Crystal, Symmetry, System, Theory, Remark, Result
rhombohedral BiAlO3, R3c, -, r2SCAN, -, reflectance at 589 nm 17.62 %; refractive index at 589 nm 2.447; extinction coefficient at 589 nm 0.000; refractive index at 193 nm 2.562; extinction coefficient at 193 nm 1.830; onset of strong absorption (10 per μm) 3.986 eV
Ni3CoPt2, Pm, -, r2SCAN, -, energy of formation -0.08 eV/atom
211 MAX phase Ta2AlC, -, -, rev-vdW-DF2, -, density of states within about 0.4 eV of the Fermi level 0.317 states/eV per atom
HfTi2Te6, -, sheet, HLE17, "doubtful: the moment doesn't fit the electron count, so bands are partly filled on this k-mesh", largest spin moment on one atom 0.217 μB
YIr4Ga6, -, "thin (001)-oriented layer, about 9 Å thick (on the ordered crystal's own axes), with Cd for the outermost Ga", HSE06, -, calculated band gap 0.00 eV
HfZr2TaSe8, C2/m, "V_Se^0 (site 2 of 4), 24-atom cell, from the pure elements", MACE-MPA-0 (machine-learned potential), doubtful: it includes the strain energy of another functional's geometry, defect formation energy 2.43 eV
MnAu2Ga, Fm-3m, "V_Ga^0, 32-atom cell", PBEsol+DMFT, -, largest lasting moment of a d shell in the paramagnet 3.877 μB; largest instantaneous moment of a d shell 3.958 μB
Mg3Cu8In, P3m1, "Sn_Mg (next to 12 Cu, 1 In and 3 Mg), 1 in 9", BEEF-vdW, -, density of states within about 0.4 eV of the Fermi level 0.342 states/eV per atom
KCNS, -, "thin (010)-oriented layer, about 13 Å thick, with Te for the outermost S", rVV10, -, calculated smallest direct gap 3.504 eV
Pt2Pd2Ni5, C2/m, "(100)-oriented surface, 10.4 Å film", HSE06, -, net moment 0.72 μB/atom
ordered ZnS0.8Te0.2, I-4, "V_Zn^0 (next to 3 S and 1 Te), 30-atom cell", HSE06, -, calculated widest gap near the Fermi level 2.788 eV; calculated gap between filled and empty levels 0.000 eV
Ni5Ga6, Immm, "(001)-oriented surface, 11.9 Å film", GAM, -, calculated band gap 0.00 eV